{"formula": "interstitial O atom in the vicinity of the a-Al2O3/a-InGaZnO4 interface", "case": "5.3 Å into the amorphous InGaZnO4 from interface 2, bonded to 1 Ga + 1 O + 1 Zn at charge +2, bonded to 1 Ga + 2 In at charge -2", "xc": "hybrid DFT (HSE06)", "remark": "one site in one model; this method missed its lab check", "17O isotropic hyperfine interaction at the main spin-bearing atom, charge state -1 [MHz]": -50.3}
{"formula": "interstitial O atom in the vicinity of the a-SiO2/a-InGaZnO4 interface", "case": "1.1 Å into the amorphous InGaZnO4 from interface 2, bonded to 3 In at charge +2, bonded to 1 Ga + 2 Zn at charge -2", "xc": "hybrid DFT (HSE06)", "remark": "one site in one model; the defect moves or rebonds away from this site; this method missed its lab check", "17O isotropic hyperfine interaction at the main spin-bearing atom, charge state +1 [MHz]": -52.1}